{"compound": "LiCd2GaS4 (lithium cadmium gallium sulfide)", "space_group": "I-42m", "system": "neutral missing Li atom, cell size N_atoms = 32", "method": "r²SCAN", "avg. 1NN radial relaxation around the defect (+ outward, − inward) [Å]": -0.019, "largest displacement magnitude among host-lattice atoms [Å]": 0.041}
{"compound": "Ba2SiSe5", "space_group": "Cm", "system": "neutral Si vacancy, 32-atom cell", "method": "HSE06", "remark": "doubtful: the cell, or its vacuum, may be too small for this result", "avg. 1NN radial relaxation around the defect (+ outward, − inward) [Å]": 0.014, "largest displacement magnitude among host-lattice atoms [Å]": 1.174}
{"compound": "TiNiZnIn", "space_group": "F-43m", "system": "neutral Zn vacancy, 32-atom cell", "method": "r²SCAN", "avg. 1NN radial relaxation around the defect (+ outward, − inward) [Å]": -0.109, "largest displacement magnitude among host-lattice atoms [Å]": 0.127}
{"compound": "BaAu2GeSn", "space_group": "P4/nmm", "system": "neutral missing Ge atom, cell size N_atoms = 30", "method": "r²SCAN", "avg. 1NN radial relaxation around the defect (+ outward, − inward) [Å]": 0.025, "largest displacement magnitude among host-lattice atoms [Å]": 0.383}
{"compound": "Mg14YSc intermetallic", "space_group": "P4/mmm", "system": "neutral Y on the Sc site, cell size N_atoms = 64", "method": "r²SCAN", "avg. 1NN radial relaxation around the defect (+ outward, − inward) [Å]": 0.039, "largest displacement magnitude among host-lattice atoms [Å]": 0.068}
{"compound": "Rb2PdF3Cl", "space_group": "Amm2", "system": "neutral missing Rb atom, cell size N_atoms = 28", "method": "r²SCAN", "avg. 1NN radial relaxation around the defect (+ outward, − inward) [Å]": 0.166, "largest displacement magnitude among host-lattice atoms [Å]": 0.256}
{"compound": "SiGeO4", "space_group": "Cmmm", "system": "neutral missing Ge atom, cell size N_atoms = 24", "method": "r²SCAN", "avg. 1NN radial relaxation around the defect (+ outward, − inward) [Å]": 0.077, "largest displacement magnitude among host-lattice atoms [Å]": 0.114}
{"compound": "Nb14WPt intermetallic", "space_group": "Cmmm", "system": "neutral missing Nb atom (site 2 of 6), cell size N_atoms = 32", "method": "r²SCAN", "avg. 1NN radial relaxation around the defect (+ outward, − inward) [Å]": -0.049, "largest displacement magnitude among host-lattice atoms [Å]": 0.065}
{"compound": "CoNi3Cu2Al6 intermetallic", "space_group": "Amm2", "system": "neutral Cu on the Ni site (site 1 of 3), cell size N_atoms = 24", "method": "PBEsol", "remark": "doubtful: the result may have an error that comes from the set-up or the analysis", "avg. 1NN radial relaxation around the defect (+ outward, − inward) [Å]": 0.017}
{"compound": "GdCu4In intermetallic", "space_group": "F-43m", "system": "neutral missing In atom, cell size N_atoms = 24", "method": "PBEsol", "avg. 1NN radial relaxation around the defect (+ outward, − inward) [Å]": -0.025, "largest displacement magnitude among host-lattice atoms [Å]": 0.300}
{"compound": "Ge3Si6C", "space_group": "Imm2", "system": "neutral missing Ge atom (site 3 of 3), cell size N_atoms = 50", "method": "r²SCAN", "avg. 1NN radial relaxation around the defect (+ outward, − inward) [Å]": -0.321, "largest displacement magnitude among host-lattice atoms [Å]": 0.522}
{"compound": "Ni3Zn4 intermetallic", "space_group": "P6_3/m", "system": "neutral missing Ni atom, cell size N_atoms = 28", "method": "r²SCAN", "avg. 1NN radial relaxation around the defect (+ outward, − inward) [Å]": -0.015, "largest displacement magnitude among host-lattice atoms [Å]": 0.145}
{"compound": "NaLa2NbO6 (sodium lanthanum niobium oxide)", "space_group": "R3", "system": "neutral Na on the La site (site 1 of 2), cell size N_atoms = 30", "method": "HSE06", "avg. 1NN radial relaxation around the defect (+ outward, − inward) [Å]": 0.118, "largest displacement magnitude among host-lattice atoms [Å]": 0.527}
{"compound": "HfZrTiTe6", "space_group": "P3m1", "system": "neutral Hf vacancy, 36-atom cell", "method": "r2SCAN+D3(BJ)", "avg. 1NN radial relaxation around the defect (+ outward, − inward) [Å]": -0.031, "largest displacement magnitude among host-lattice atoms [Å]": 0.063}
{"compound": "TiWCo3Al3 intermetallic", "space_group": "P-4m2", "system": "neutral missing Ti atom, cell size N_atoms = 32", "method": "r²SCAN", "avg. 1NN radial relaxation around the defect (+ outward, − inward) [Å]": -0.047, "largest displacement magnitude among host-lattice atoms [Å]": 0.178}
{"compound": "TiNb2Pt", "space_group": "P42/mmc", "system": "neutral Nb-on-Ti antisite, 32-atom cell", "method": "r²SCAN", "avg. 1NN radial relaxation around the defect (+ outward, − inward) [Å]": 0.009, "largest displacement magnitude among host-lattice atoms [Å]": 0.021}
{"compound": "Hf4GeSi", "space_group": "I422", "system": "neutral missing Ge atom, cell size N_atoms = 24", "method": "r²SCAN", "avg. 1NN radial relaxation around the defect (+ outward, − inward) [Å]": -0.018, "largest displacement magnitude among host-lattice atoms [Å]": 0.039}
{"compound": "CuAu2Te4 (copper gold telluride)", "space_group": "C2/m", "system": "neutral missing Cu atom, cell size N_atoms = 28", "method": "PBEsol", "avg. 1NN radial relaxation around the defect (+ outward, − inward) [Å]": -0.071, "largest displacement magnitude among host-lattice atoms [Å]": 0.094}
{"compound": "Sc2Zn2O5", "space_group": "R3m", "system": "neutral O vacancy (site 1 of 5), 36-atom cell", "method": "r²SCAN", "avg. 1NN radial relaxation around the defect (+ outward, − inward) [Å]": -0.047, "largest displacement magnitude among host-lattice atoms [Å]": 0.054}
{"compound": "BaZnGa", "space_group": "Pnma", "system": "neutral Zn vacancy, 24-atom cell", "method": "r²SCAN", "avg. 1NN radial relaxation around the defect (+ outward, − inward) [Å]": 0.230, "largest displacement magnitude among host-lattice atoms [Å]": 0.274}
{"compound": "Rh2ZnIn5", "space_group": "P42/m", "system": "neutral Rh vacancy, 32-atom cell", "method": "r²SCAN", "avg. 1NN radial relaxation around the defect (+ outward, − inward) [Å]": -0.097, "largest displacement magnitude among host-lattice atoms [Å]": 0.228}
{"compound": "InAl2P3 (indium aluminum phosphide)", "space_group": "R3", "system": "neutral missing P atom (site 1 of 4), cell size N_atoms = 48", "method": "r²SCAN", "avg. 1NN radial relaxation around the defect (+ outward, − inward) [Å]": -0.078, "largest displacement magnitude among host-lattice atoms [Å]": 0.290}
{"compound": "Sc4InGaN6", "space_group": "Pmm2", "system": "neutral Sc vacancy (site 4 of 4), 24-atom cell", "method": "r²SCAN", "avg. 1NN radial relaxation around the defect (+ outward, − inward) [Å]": 0.116, "largest displacement magnitude among host-lattice atoms [Å]": 0.153}
{"compound": "wurtz-stannite Cu2MnSiS4", "system": "neutral missing Mn atom, cell size N_atoms = 32", "method": "r²SCAN", "avg. 1NN radial relaxation around the defect (+ outward, − inward) [Å]": -0.072, "largest displacement magnitude among host-lattice atoms [Å]": 0.130}